First-principles data

At the r2SCAN-D4//ωB97X-D3(BJ) level, the gas-phase protolysis MoO2Cl2 + CH3CH(CH3)OH → MoO2(CH3CH(CH3)O)Cl + HCl (remark: the same calculation in ωB97M-V missed its lab check on transition metals' reaction enthalpies) shows an enthalpy of reaction at 298 K of -6.2 kJ mol⁻¹.

At the r2SCAN level, a free-standing (110) slab, 0.42 nm thick, of Al in Fm-3m, No. 225 (3 ML, T = 300 K, I ∥ [1-10], atomic-sphere projection) shows a fraction of the ballistic conductance carried by layer 1 from the top of 34.3 % and a fraction of the ballistic conductance carried by layer 2 from the top of 31.4 %.